First-principles data

Compound & Space group & Case & Theory & Remark & Zr-91 spin-dipolar hyperfine constant A$_{dip}$ (A∥ = A$_{iso}$ + 2A_dip) [MHz] \\
\hline
m-ZrO$_2$ & - & germanium–silicon complex (Ge$_{\mathrm{Zr}}$–Si$_{\mathrm{Zr}}$), charge +1, spin 1/2, about C1 symmetry, nucleus: Zr with 7 O at 2.00 to 2.44 Å, 2.12 Å from the atom with the most spin & r2SCAN on HSE06 geometries & the isotropic part lacks core polarization; in a test radical the isotropic part was over 25% off the all-electron value & 0.72 \\
HfZrO4 & Pc & Ga on Hf's site next to Ta on Hf's site, polar orthorhombic phase, Hf and Zr in alternate (001) planes, charge +1, spin 1/2, about C1 symmetry, nucleus: Zr with 7 O at 2.01 to 2.35 Å, 2.35 Å from the atom with the most spin & r2SCAN on HSE06 geometries & a lower, rearranged state exists; the isotropic part lacks core polarization; in a test radical the isotropic part was over 25% off the all-electron value & -0.46 \\